Calculated properties

r²SCAN+rVV10 gives C<sub>16</sub>H<sub>12</sub>N<sub>8</sub>S<sub>2</sub> (space group P-1) a principal EFG component V<sub>zz</sub> at the S site of 15.5 ×10²¹ V/m², an asymmetry parameter η of the S EFG tensor of 0.63, a magnitude of C<sub>Q</sub>(S) of 26.0 MHz and a highest nuclear quadrupole resonance frequency of sulfur of 13.8 MHz.

r2SCAN meta-GGA predicts that PbOHAt (space group Pnma) has a principal EFG component V<sub>zz</sub> at the Pb site of -12.6 ×10²¹ V/m², an asymmetry parameter η of the Pb EFG tensor of 0.43, a principal EFG component V<sub>zz</sub> at the O site of 10.5 ×10²¹ V/m², an asymmetry parameter η of the O EFG tensor of 0.08, a magnitude of C<sub>Q</sub>(O) of 6.48 MHz and a highest nuclear quadrupole resonance frequency of oxygen of 1.94 MHz.

r2SCAN meta-GGA predicts that Sn<sub>2</sub>In (space group C2/m) has a principal EFG component V<sub>zz</sub> at the In site of -2.46 ×10²¹ V/m², an asymmetry parameter η of the In EFG tensor of 0.50, a magnitude of C<sub>Q</sub>(In) of 46.0 MHz, a highest nuclear quadrupole resonance frequency of indium of 7.51 MHz, a principal EFG component V<sub>zz</sub> at the Sn site of -2.48 ×10²¹ V/m² and an asymmetry parameter η of the Sn EFG tensor of 0.94.

r2SCAN meta-GGA gives Al<sub>6</sub>Fe<sub>6</sub>Mg (space group Immm) a principal EFG component V<sub>zz</sub> at the Mg site of -0.38 ×10²¹ V/m², an asymmetry parameter η of the Mg EFG tensor of 0.99, a magnitude of C<sub>Q</sub>(Mg) of 1.81 MHz and a highest nuclear quadrupole resonance frequency of magnesium of 0.481 MHz.

r²SCAN+U gives SnZnCuO<sub>4</sub> (space group Imma) a principal EFG component V<sub>zz</sub> at the Cu site of -17.6 ×10²¹ V/m², an asymmetry parameter η of the Cu EFG tensor of 0.03, a magnitude of C<sub>Q</sub>(Cu) of 93.4 MHz, a highest nuclear quadrupole resonance frequency of copper of 46.7 MHz, a principal EFG component V<sub>zz</sub> at the Zn site of -0.45 ×10²¹ V/m² and an asymmetry parameter η of the Zn EFG tensor of 0.58.

r2SCAN meta-GGA predicts that Zn<sub>7</sub>Cu (space group P-6m2) has a principal EFG component V<sub>zz</sub> at the Cu site of -0.52 ×10²¹ V/m², an asymmetry parameter η of the Cu EFG tensor of 0.00, a magnitude of C<sub>Q</sub>(Cu) of 2.76 MHz and a highest nuclear quadrupole resonance frequency of copper of 1.38 MHz.

r2SCAN meta-GGA predicts that Co<sub>2</sub>TaZr (space group Amm2) has a principal EFG component V<sub>zz</sub> at the Zr site of 4.64 ×10²¹ V/m², an asymmetry parameter η of the Zr EFG tensor of 0.53, a magnitude of C<sub>Q</sub>(Zr) of 19.7 MHz, a highest nuclear quadrupole resonance frequency of zirconium of 5.64 MHz, a principal EFG component V<sub>zz</sub> at the Ta site of 4.69 ×10²¹ V/m² and an asymmetry parameter η of the Ta EFG tensor of 0.14.

r2SCAN meta-GGA gives ZrRhPdAu (space group Pmmm) a principal EFG component V<sub>zz</sub> at the Pd site of -7.04 ×10²¹ V/m², an asymmetry parameter η of the Pd EFG tensor of 0.54, a magnitude of C<sub>Q</sub>(Pd) of 112 MHz and a highest nuclear quadrupole resonance frequency of palladium of 32.1 MHz.

r²SCAN+rVV10 predicts that C<sub>3</sub>H<sub>10</sub>BF<sub>4</sub>N (space group P2<sub>1</sub>/m) has a principal EFG component V<sub>zz</sub> at the B site of 0.164 ×10²¹ V/m², an asymmetry parameter η of the B EFG tensor of 0.01, a magnitude of C<sub>Q</sub>(B) of 0.161 MHz, a highest nuclear quadrupole resonance frequency of boron of 0.080 MHz, a principal EFG component V<sub>zz</sub> at the N site of -2.00 ×10²¹ V/m² and an asymmetry parameter η of the N EFG tensor of 0.07.

r2SCAN meta-GGA gives Ag<sub>5</sub>OF<sub>4</sub> (space group I4/m) a principal EFG component V<sub>zz</sub> at the O site of -3.60 ×10²¹ V/m², an asymmetry parameter η of the O EFG tensor of 0.00, a magnitude of C<sub>Q</sub>(O) of 2.23 MHz, a highest nuclear quadrupole resonance frequency of oxygen of 0.669 MHz, a principal EFG component V<sub>zz</sub> at the F site of 1.95 ×10²¹ V/m² and an asymmetry parameter η of the F EFG tensor of 0.93.

r²SCAN+rVV10 gives SbH<sub>4</sub>PO<sub>4</sub>F<sub>6</sub> (space group C2/c) a principal EFG component V<sub>zz</sub> at the Sb site of 3.86 ×10²¹ V/m², an asymmetry parameter η of the Sb EFG tensor of 0.17, a magnitude of C<sub>Q</sub>(Sb) of 50.6 MHz, a highest nuclear quadrupole resonance frequency of antimony of 15.1 MHz, a principal EFG component V<sub>zz</sub> at the P site of 2.04 ×10²¹ V/m² and an asymmetry parameter η of the P EFG tensor of 0.74.

r²SCAN+rVV10 predicts that C7H6BrNO (space group P21/c) has a principal EFG component V<sub>zz</sub> at the O site of 20.3 ×10²¹ V/m², an asymmetry parameter η of the O EFG tensor of 0.63, a magnitude of C<sub>Q</sub>(O) of 12.6 MHz, a highest nuclear quadrupole resonance frequency of oxygen of 3.53 MHz, a principal EFG component V<sub>zz</sub> at the N site of -10.5 ×10²¹ V/m² and an asymmetry parameter η of the N EFG tensor of 0.69.